| compound | system | theory | zero-point correction to the reaction energy (to the separated products) [eV] |
|---|---|---|---|
| Si(001)-(2×1):H surface with SB steps of the rebonded type, bare only at the reaction site | reaction Cl* + H* → HCl(g) (recombinative desorption) at two neighbouring rebonded atoms at a step's foot (Si-Cl and Si-H), lateral cell area of 4.73 nm² | r²SCAN+rVV10 | -0.08 |